DFT results

Crystal, Case, Method, Remark, Result
an isolated pair of neutral Zr and I atoms, "lowest electronic state found, relative to the separate atoms", scalar-relativistic CCSD(T), not checked against measurements, interaction energy (0.35 Å apart) 8317.9 eV; interaction energy (0.4 Å apart) 5705.5 eV; interaction energy (0.45 Å apart) 4090.1 eV; interaction energy (0.5 Å apart) 3044.0 eV; interaction energy (0.6 Å apart) 1764.3 eV; interaction energy (0.7 Å apart) 1035.9 eV
an isolated pair of neutral N and Tl atoms, "lowest electronic state found, relative to the separate atoms", scalar-relativistic LDA, "not checked against measurements; lacks spin-orbit coupling, which matters here", interaction energy (0.8 Å apart) 168.6 eV; interaction energy (0.9 Å apart) 101.9 eV; interaction energy (1 Å apart) 61.88 eV; interaction energy (1.1 Å apart) 37.10 eV; interaction energy (1.2 Å apart) 21.58 eV; interaction energy (1.3 Å apart) 11.89 eV
an isolated pair of neutral Re and Pb atoms, "lowest electronic state found, relative to the separate atoms", scalar-relativistic Hartree-Fock, not checked against measurements, interaction energy (0.45 Å apart) 8074.9 eV; interaction energy (0.5 Å apart) 5597.2 eV; interaction energy (0.6 Å apart) 2898.8 eV; interaction energy (0.7 Å apart) 1621.2 eV; interaction energy (0.8 Å apart) 948.6 eV; interaction energy (0.9 Å apart) 575.6 eV
titanium–lutetium neutral-atom pair in isolation, "lowest potential curve found, separated-atom asymptote set to zero", scalar-relativistic MP2, not checked against measurements, interaction energy (1.1 Å apart) 76.38 eV; interaction energy (1.2 Å apart) 47.54 eV; interaction energy (1.8 Å apart) 1.726 eV; interaction energy (2.2 Å apart) -1.089 eV
an isolated pair of neutral Kr and Re atoms, "lowest electronic state found, relative to the separate atoms", scalar-relativistic r²SCAN, "not checked against measurements; lacks spin-orbit coupling, which matters here", interaction energy (1.8 Å apart) 8.845 eV; interaction energy (2 Å apart) 4.458 eV; interaction energy (2.2 Å apart) 2.250 eV; interaction energy (2.4 Å apart) 1.209 eV; interaction energy (2.6 Å apart) 0.685 eV; interaction energy (2.8 Å apart) 0.400 eV
an isolated pair of neutral Ni and As atoms, "lowest electronic state found, relative to the separate atoms", scalar-relativistic MP2, not checked against measurements, interaction energy (0.25 Å apart) 9523.4 eV; interaction energy (0.8 Å apart) 277.8 eV; interaction energy (0.9 Å apart) 164.9 eV; interaction energy (1 Å apart) 94.97 eV; interaction energy (1.1 Å apart) 55.67 eV; interaction energy (1.2 Å apart) 32.64 eV
cobalt–mercury neutral-atom pair in isolation, "lowest potential curve found, separated-atom asymptote set to zero", scalar-relativistic LDA, not checked against measurements, interaction energy (0.35 Å apart) 7663.5 eV; interaction energy (0.4 Å apart) 5208.8 eV; interaction energy (0.45 Å apart) 3667.9 eV; interaction energy (0.5 Å apart) 2646.9 eV; interaction energy (0.6 Å apart) 1410.9 eV; interaction energy (0.7 Å apart) 775.4 eV
yttrium–gold neutral-atom pair in isolation, "lowest potential curve found, separated-atom asymptote set to zero", scalar-relativistic LDA, not checked against measurements, interaction energy (0.35 Å apart) 10381.0 eV; interaction energy (0.4 Å apart) 7147.3 eV; interaction energy (0.45 Å apart) 5009.6 eV; interaction energy (0.5 Å apart) 3553.7 eV; interaction energy (0.6 Å apart) 1918.1 eV; interaction energy (0.7 Å apart) 1114.9 eV
nitrogen–niobium neutral-atom pair in isolation, "lowest potential curve found, separated-atom asymptote set to zero", scalar-relativistic MP2, not checked against measurements, interaction energy (0.7 Å apart) 200.5 eV; interaction energy (0.9 Å apart) 61.52 eV; interaction energy (1 Å apart) 32.36 eV; interaction energy (1.1 Å apart) 15.32 eV; interaction energy (1.2 Å apart) 5.259 eV; interaction energy (1.3 Å apart) -0.743 eV
carbon–arsenic neutral-atom pair in isolation, "lowest potential curve found, separated-atom asymptote set to zero", scalar-relativistic LDA, not checked against measurements, interaction energy (0.125 Å apart) 9433.0 eV; interaction energy (0.15 Å apart) 6796.5 eV; interaction energy (0.2 Å apart) 3863.2 eV; interaction energy (0.25 Å apart) 2424.9 eV; interaction energy (0.3 Å apart) 1643.4 eV; interaction energy (0.35 Å apart) 1154.0 eV
potassium–copper neutral-atom pair in isolation, "lowest potential curve found, separated-atom asymptote set to zero", scalar-relativistic MP2, not checked against measurements, interaction energy (1.8 Å apart) 1.621 eV; interaction energy (2 Å apart) 0.173 eV; interaction energy (2.2 Å apart) -0.662 eV
chlorine–zinc neutral-atom pair in isolation, "lowest potential curve found, separated-atom asymptote set to zero", scalar-relativistic MP2, not checked against measurements, interaction energy (1.1 Å apart) 45.00 eV; interaction energy (1.2 Å apart) 28.44 eV; interaction energy (1.3 Å apart) 17.30 eV; interaction energy (1.4 Å apart) 9.882 eV; interaction energy (1.5 Å apart) 5.020 eV; interaction energy (1.6 Å apart) 1.900 eV